DFT results

Mg5ZnO6 (C2/m), Mg vacancy, site 4g at 0 0.33 0 / hybrid DFT (HSE06) / (−1/−2) level relative to the valence band maximum: 0.91 eV / (−1/−2) level's depth below the conduction band minimum: 4.59 eV
triclinic BiZn$_{2}$VO$_{6}$ (bismuth zinc vanadium oxide) (P-1, no. 2), N atom occupying an O lattice site (N$_\text{O}$), Wyck. 2i, x/a = 0.44, y/b = 0.62, z/c = 0.19 / hybrid DFT (HSE06) / (+1/0) level relative to the valence band maximum: 0.52 eV / (+1/0) level's depth below the conduction band minimum: 3.53 eV / (0/−1) level relative to the valence band maximum: 1.31 eV / (0/−1) level's depth below the conduction band minimum: 2.74 eV
rhombohedral Sr$_{2}$Ca(BO$_{3}$)$_{2}$ (R-3m, no. 166), O vacancy (VO) / hybrid DFT (HSE06) (remark: further charges may be stable; The perfect crystal gains by a distortion that a defect or a carrier set off in another calculation, so it is probably unstable at 0 K, and these numbers are for the undistorted form) / (+2/+1) level relative to the valence band maximum: 2.81 eV / (+2/+1) level's depth below the conduction band minimum: 2.41 eV / (+1/0) level relative to the valence band maximum: 3.04 eV / (+1/0) level's depth below the conduction band minimum: 2.18 eV
SrAgScSe3 (Pnma), Se vacancy, site 4c at 0.12 0.25 0.87 / DD-RSH-CAM (remark: further charges may be stable) / (+2/0) level relative to the valence band maximum: 0.57 eV / (+2/0) level's depth below the conduction band minimum: 1.48 eV